Computed values

- Sr$_{2}$Pt$_{4}$GaAl$_{3}$ (space group C222), Ba$_\text{Sr}$ defect, 1 in every 6 substituted: vdW-DF-C09 electronic density of states near the Fermi level (within about 0.4 eV) 0.490 states/eV per atom
- MgAuSe2O6 (space group P-1): r2SCAN-L electronic density of states near the Fermi level (within about 0.4 eV) 0.203 states/eV per atom
- BaCaPd$_{10}$ (space group Pmmm), neutral V$_\text{Pd}$ defect (site 4 of 5), 24-atom simulation cell: v2-sregTM electronic density of states near the Fermi level (within about 0.4 eV) 0.883 states/eV per atom
- alpha-TiAu, Bi$_\text{Ti}$ defect, 1 in every 16 substituted: r2SCAN+SOC electronic density of states near the Fermi level (within about 0.4 eV) 0.542 states/eV per atom